Formula & Symmetry & Case & Method & Remark & Smallest-magnitude principal value of the ⁹¹Zr hyperfine tensor [MHz] & ⁹¹Zr principal hyperfine coupling constant of intermediate magnitude [MHz] & ⁹¹Zr principal hyperfine coupling constant of largest magnitude [MHz] \\
\hline
monoclinic zirconium oxide & P2$_1$/c & point defect $\mathrm{Rh_{Zr}}$, charge +1, spin 1, about C1 symmetry, nucleus: Zr with 7 O at 2.03 to 2.32 Å, 3.45 Å from the atom with the most spin & HSE & hardly checked against measurements for such a metal; the isotropic part is numerically unsure by about 3 MHz; the isotropic part lacks core polarization & -3.06 & -3.24 & -5.30 \\